Computed values

Within DFT (PBEsol), Al2SeS (Pmn21) is found to have a calculated band gap of 1.67 eV.

intermetallic Pt3Fe (#65) (+4.5% biaxial strain in the (001) plane) was studied in LDA (VWN), where its calculated band gap equals 0.00 eV.

AlIn5P4As2 (#8) was studied in HSE06@PBE, where its calculated band gap equals 1.21 eV.

Within DFT (r2SCAN), Ti (P6/mmm) (+3% biaxial strain in the (10-10) plane, other dimensions held) (remark: without LO-TO splitting) is found to have a highest zone-center phonon frequency of 218 cm-1.

Within DFT (PBEsol), a 2D sheet of NaGaSe2 (sodium gallium selenide) (on the lattice of InGaSe2) is found to have a mean distance to the nearest neighbour of 2.669 Å, a height between the outermost atoms of 5.955 Å and a mean distance from the Na site to its 4 nearest neighbours of 2.887 Å.

Within MACE-MPA-0 (machine-learned potential), Mn3GaN (Pm-3m) (+3.6% shear strain between [110] and [001]) is found to have an energy relative to the unstrained cell of 3.577 meV/atom and a shear stress of 2.882 GPa.

In5Al2P2As5 (R3m) was studied in DFT (LDA), where its volume equals 25.3 Å³/atom.

Sn3SiSe8 (Immm) was studied in MACE-MPA-0 (machine-learned potential), where its formation energy equals -0.11 eV/atom.

GeSiO4 (#65) was studied in DFT (LDA), where its volume equals 8.5 Å³/atom.

intermetallic MnFePdNi5 (#38) (-3% biaxial strain in the (001) plane) was studied in DFT (PBE), where its volume equals 11.6 Å³/atom.

KLaTi2O6 (potassium lanthanum titanium oxide) (#38) (+2% biaxial strain in the (001) plane, other dimensions held) was studied in DFT (PBEsol), where its mean distance to the nearest neighbour equals 2.071 Å, its shortest distance from O to its first shell of neighbours equals 1.901 Å and its longest distance from O to its first shell of neighbours equals 2.052 Å.

Measurements on Al0.5In0.5P (alloy, F-43m) find a smallest direct gap of 2.61 eV (film, 6e+17 carriers per cm³, p-type cladding layer in laser structure, photoreflectance). InAlP2 (indium aluminum phosphide) (#156) was studied in PBE+D3, where its calculated band gap equals 1.36 eV.

Within DFT (PBE), intermetallic CoAg (#187) (-3.6% uniaxial strain along [11-20]) is found to have a density of states within about 0.2 eV of the Fermi level of 1.099 states/eV per atom, a mean Fermi velocity of 3.043 10⁵ m/s, a spin polarisation near the Fermi level of -74.03 % and a largest spin moment on one atom of 1.796 μB.

BiAuNH (#160) (on the lattice of AgBiNH) was studied in rev-vdW-DF2, where its mean distance to the nearest neighbour equals 2.103 Å and its mean distance from the Au site to its 3 nearest neighbours equals 1.948 Å.

Within DFT (PBE), intermetallic Cu5Sn3 (#187) is found to have a density of 8.032 g/cm³, a mean distance to the nearest neighbour of 2.618 Å, a lattice constant a of 4.362 Å, a lattice constant c of 8.453 Å and a mean distance from the Sn site to its first shell of neighbours of 2.859 Å.

Within DFT (PBEsol), HfTi4N5 (hafnium titanium nitride) (#166) (+1% biaxial strain in the (0001) plane) is found to have a strain normal to the (0001) plane of -0.750 %.

Sb4TeSe (#164) (+0.75% uniaxial strain along [0001]) was studied in DFT (PBEsol), where its energy relative to the unstrained cell equals 0.078 meV/atom and its uniaxial stress, positive in tension equals 0.268 GPa.

MnCuZnAl (P4mm) (at 8 GPa) was studied in DFT (PBE), where its change in volume equals -5.827 %.

Within DFT (PBEsol), Al2InN3 (aluminum indium nitride) (#139) is found to have a calculated band gap of 2.08 eV.

intermetallic PtCoAl2 (#123) was studied in DFT (LDA), where its density of states within about 0.2 eV of the Fermi level equals 0.489 states/eV per atom, its mean Fermi velocity equals 4.810 10⁵ m/s, its spin polarisation near the Fermi level equals -1.44 % and its largest spin moment on one atom equals 0.589 μB.

Within Tersoff (force field), GeSi4 (#8) (-0.5% biaxial strain in the (100) plane) is found to have an energy relative to the unstrained cell of 0.602 meV/atom and a mean in-plane stress, positive in tension of -0.953 GPa.

Within PET-OMat-S (machine-learned potential), CdLiBi (P4/nmm) (remark: without LO-TO splitting) is found to have a highest zone-center phonon frequency of 279 cm-1.

Within PBE+U, CaFe2As2O8 (P1) is found to have a formation energy of -2.03 eV/atom.

Sc2Mo4Al3C3 (scandium molybdenum aluminum carbide) (#63) (+1.6% biaxial strain in the (001) plane) was studied in DFT (LDA), where its density of states within about 0.4 eV of the Fermi level equals 0.596 states/eV per atom.

Na2Li3F5 (sodium lithium fluoride) (#139) (-3% biaxial strain in the (001) plane) was studied in DFT (PBE) (remark: doubtful), where its hole mass (harmonic mean over directions) equals 3.213 m_e.

PbAs2Sb2O9 (I4/mmm) (at 10 GPa) was studied in DFT (PBE), where its density equals 7.349 g/cm³, its mean distance to the nearest neighbour equals 2.017 Å, its shortest distance from O to its first shell of neighbours equals 1.886 Å, its longest distance from O to its first shell of neighbours equals 2.067 Å and its change in volume equals -21.96 %.

SnSSe (#9) was studied in DFT (LDA), where its mean electron effective mass equals 0.25 m_e.

tungstic oxide (#221) (+1.6% uniaxial strain along [001], other dimensions held) was studied in DFT (PBEsol), where its energy relative to the unstrained cell equals 6.502 meV/atom and its uniaxial stress, positive in tension equals 9.630 GPa.

Experiment gives CdS (P63mc) a hole mass of 0.8 m_e (300 K). hawleyite (cadmium(II) sulfide) was studied in DFT (LDA), where its hole mass (harmonic mean over directions) equals 0.228 m_e.

Within PET-OMAD-S (machine-learned potential), In5As2Sb3 (#160) is found to have a volume of 32.0 Å³/atom.

Nb3V3S8 (Pm) (+2.4% biaxial strain in the (100) plane, other dimensions held) was studied in DFT (PBEsol), where its mean distance to the nearest neighbour equals 2.391 Å, its shortest distance from S to its first shell of neighbours equals 2.342 Å and its longest distance from S to its first shell of neighbours equals 2.703 Å.

Within DFT (r2SCAN), BiNbTe4 (bismuth niobium telluride) (#74) is found to have a lattice constant a of 7.671 Å, a lattice constant b of 8.896 Å, a lattice constant c of 12.18 Å, a density of 6.491 g/cm³ and a mean distance to the nearest neighbour of 2.863 Å.